Computed values

With r2SCAN + a Boltzmann-Landauer line model, we obtain for a polycrystalline fcc Rh interconnect line with no liner (aspect ratio 2, 295 K, diffuse walls, grain length = line width) (remark: not checked against measurements; some of the line model's inputs missed their lab checks; the functionals differ widely on the bulk resistivity) a resistivity from phonon scattering of 4.50 μΩ cm, a resistivity added by wall scattering (10 nm wide trench) of 2.28 μΩ cm, a resistivity added by wall scattering (20 nm wide trench) of 1.09 μΩ cm, a resistivity added by grain-boundary scattering (10 nm wide trench) of 4.18 μΩ cm and a resistivity added by grain-boundary scattering (20 nm wide trench) of 2.09 μΩ cm.
Calculations on a polycrystalline fcc Cu interconnect line with no liner (trench twice as deep as wide, 295 K, diffuse walls, grains as long as the conductor is wide) with r2SCAN + a Boltzmann-Landauer line model (remark: not checked against measurements; some of the line model's inputs missed their lab checks) yield a resistivity from phonon scattering of 1.66 μΩ cm, a resistivity added by wall scattering (10 nm wide trench) of 4.77 μΩ cm and a resistivity added by wall scattering (20 nm wide trench) of 2.37 μΩ cm.
With r2SCAN + a Boltzmann-Landauer line model, we obtain for a polycrystalline L12 Al3Sc interconnect line with no liner (aspect ratio 2, 295 K, diffuse walls, grain length = line width) (remark: not checked against measurements; some of the line model's inputs missed their lab checks) a resistivity from phonon scattering of 6.12 μΩ cm, a resistivity added by wall scattering (10 nm wide trench) of 9.47 μΩ cm and a resistivity added by wall scattering (20 nm wide trench) of 4.67 μΩ cm.
With r2SCAN + a Boltzmann-Landauer line model, we obtain for a polycrystalline fluorite NiSi2 interconnect line with no liner (trench twice as deep as wide, 295 K, diffuse walls, grains as long as the conductor is wide) (remark: not checked against measurements; some of the line model's inputs missed their lab checks) a resistivity from phonon scattering of 11.4 μΩ cm, a resistivity added by wall scattering (10 nm wide trench) of 10.8 μΩ cm and a resistivity added by wall scattering (20 nm wide trench) of 5.28 μΩ cm.
With r2SCAN + a Boltzmann-Landauer line model, we obtain for a polycrystalline bcc Mo interconnect line with no liner (aspect ratio 2, 295 K, diffuse walls, grain length = line width) (remark: not checked against measurements; some of the line model's inputs missed their lab checks) a resistivity from phonon scattering of 5.29 μΩ cm, a resistivity added by wall scattering (10 nm wide trench) of 4.61 μΩ cm and a resistivity added by wall scattering (20 nm wide trench) of 2.26 μΩ cm.
With r2SCAN + a Boltzmann-Landauer line model, we obtain for a polycrystalline fcc Au interconnect line with no liner (aspect ratio 2, 295 K, diffuse walls, grain length = line width) (remark: not checked against measurements; some of the line model's inputs missed their lab checks; the functionals differ widely on the bulk resistivity) a resistivity from phonon scattering of 2.81 μΩ cm, a resistivity added by wall scattering (10 nm wide trench) of 6.13 μΩ cm and a resistivity added by wall scattering (20 nm wide trench) of 3.03 μΩ cm.
With r2SCAN + a Boltzmann-Landauer line model, we obtain for a polycrystalline CsCl-type RhAl interconnect line with no liner (aspect ratio 2, 295 K, diffuse walls, grain length = line width) (remark: not checked against measurements; some of the line model's inputs missed their lab checks) a resistivity from phonon scattering of 4.09 μΩ cm, a resistivity added by wall scattering (10 nm wide trench) of 13.9 μΩ cm and a resistivity added by wall scattering (20 nm wide trench) of 7.32 μΩ cm.